{"formula": "Cu2InGaS4", "sg": "I-42m", "xc": "r²SCAN+rVV10", "magnetic moment [μB/atom]": 0.0}
{"formula": "Ca2BeN2", "sg": "I4/mmm", "xc": "r²SCAN", "magnetic moment [μB/atom]": 0.0}
{"formula": "Ca16IrSi7O32", "sg": "Cm", "xc": "r²SCAN", "magnetic moment [μB/atom]": 0.1}
{"formula": "ThMg15", "sg": "P-6m2", "xc": "r²SCAN", "magnetic moment [μB/atom]": 0.0}
{"formula": "Ca6Sn2O", "sg": "Fm-3m", "xc": "r²SCAN", "magnetic moment [μB/atom]": 0.0}
{"formula": "Li4Mn3Cl10", "sg": "C2/m", "xc": "r²SCAN+U+rVV10", "remark": "the magnetic order is undecided", "magnetic moment [μB/atom]": 0.3}
{"formula": "Lu2CCl2", "sg": "R-3m", "xc": "r²SCAN+rVV10", "magnetic moment [μB/atom]": 0.0}
{"formula": "Cs3Te22", "sg": "I4/m", "xc": "r²SCAN+rVV10", "magnetic moment [μB/atom]": 0.0}